First-principles data

When Rb2KTlI4 (rubidium potassium thallium iodide) [P2/m, no. 10] is calculated with GGA-PBEsol, the formation energy is -1.41 eV per atom.
We ran PBEsol+DMFT on Fe2PtPd [P4/mmm] (+2.4% biaxial strain in the (001) plane, other dimensions held) and found that its largest lasting moment of a d shell in the paramagnet is 2.842 μB and its largest instantaneous moment of a d shell is 2.981 μB.